crystal	case	theory	remark	stable charge across the gap of amorphous InGa3Zn2O8 [e]
missing O atom near the interface of amorphous Al<sub>2</sub>O<sub>3</sub> with amorphous InGa<sub>3</sub>Zn<sub>2</sub>O<sub>8</sub>	site in the amorphous Al<sub>2</sub>O<sub>3</sub> film, 5.2 Å off interface 1, CN = 4 (Al)	HSE06 hybrid DFT	one site in one model; shallow levels aren't counted; a lower structure may be missing	2
interstitial H near the interface of amorphous HfO2 on amorphous InGa3Zn2O8	0.6 Å into the amorphous InGa3Zn2O8 from interface 2, bonded to 1 O at charge +1, bonded to 1 Ga + 1 Hf at charge -1	HISS	one site in one model; shallow levels aren't counted	1